At the the study of a defect (r²SCAN+rVV10, against HSE06's band edges) level, interstitial P in In3GaSb4 (I-42m) shows a defect formation energy at mid-gap under the most favorable growth conditions of 2.73 eV and an interstitial E_f at E_F = E_g/2 (elemental chemical potential) of 2.11 eV.